Simulation summary

| crystal | space group | system | theory | remark | defect formation energy [eV] |
|---|---|---|---|---|---|
| Al8Cu2MoW | P312 | neutral molybdenum antisite on the copper site (MoCu) (next to 9 Al and 3 W), pure-element reservoirs, 36-atom supercell | r2SCAN+SOC | doubtful: it includes the strain energy of another functional's geometry | -1.62 |
| ordered CdS0.75Se0.25 | P-4m2 | neutral sulfur-site vacancy (VS) (site 2 of 2), pure-element reservoirs, 32-atom supercell | PET-OMat-S (machine-learned potential) | - | 2.69 |
| Ir7Pt | Fm-3m | neutral Ir vacancy (next to 12 Ir), 32-atom cell, Ir-rich | HSE06 | doubtful: it includes the strain energy of another functional's geometry | 2.26 |
| RhBa4O6 | I4/mmm | neutral oxygen-site vacancy (VO) (next to 6 Ba), pure-element reservoirs, 33-atom supercell | HSE06 | doubtful: it includes the strain energy of another functional's geometry | 2.60 |
| BaBAsO5 | P3_121 | neutral boron interstitial (B_i), pure-element reservoirs, 24-atom supercell | optB88-vdW | doubtful: it includes the strain energy of another functional's geometry | -0.77 |
| Lu2Ba2O5 | Ima2 | neutral interstitial lithium atom (Li_i), pure-element reservoirs, 36-atom supercell | MACE-MPA-0+D3(BJ) (machine-learned potential) | - | -0.51 |
| GaAg3Ba4 | Pmm2 | neutral barium-site vacancy (VBa) (next to 5 Ag and 2 Ga), pure-element reservoirs, 32-atom supercell | SevenNet-0 (machine-learned potential) | - | 1.52 |
| OsLa6I10 | P-1 | neutral lanthanum-site vacancy (VLa) (site 2 of 3), pure-element reservoirs, 34-atom supercell | PET-OMat-S+D3(BJ) (machine-learned potential) | - | 2.25 |
| Cd4ZnS3Se2 | Cm | neutral Cd vacancy (site 2 of 4), 30-atom cell, from the pure elements | r2SCAN | - | 3.81 |
| Pt3TaSe6Te2 | P3m1 | neutral tellurium antisite on the platinum site (TePt) (site 3 of 3), pure-element reservoirs, 36-atom supercell | LDA | doubtful: it includes the strain energy of another functional's geometry | 1.37 |
| Cu2LuSi2 | I4/mmm | neutral copper antisite on the silicon site (CuSi), pure-element reservoirs, 25-atom supercell | r2SCAN | - | 1.06 |
| Mn2FeGe3 | Cmmm | neutral Ge-on-Fe antisite, 36-atom cell, from the pure elements | HSE06 | doubtful: it includes the strain energy of another functional's geometry | 2.14 |
| Rh4MgGe6 | I-42m | neutral interstitial nitrogen atom (N_i), pure-element reservoirs, 33-atom supercell | PBEsol | - | 1.50 |
| IrZrAs | Imm2 | neutral zirconium antisite on the arsenic site (ZrAs), pure-element reservoirs, 24-atom supercell | PBEsol | - | 1.09 |
| ordered Sn0.25Ge0.75 | C2/m | neutral germanium-site vacancy (VGe) (site 3 of 6), 32-atom cell, Sn-rich growth conditions | PBEsol | doubtful: it relaxed to a cell whose proportions differ from the given one's by over 8% | 2.06 |
| VTi2HfO8 | Cm | neutral titanium-site vacancy (v_Ti) (6-fold site), pure-element reservoirs, 36-atom supercell | r2SCAN+D3(BJ) | doubtful: it includes the strain energy of another functional's geometry | 10.63 |